Calculated properties

Q: What does PBEsol give for AlInO₃ (space group R3c, no. 161)?
A: The electron band mass is 0.29 m₀.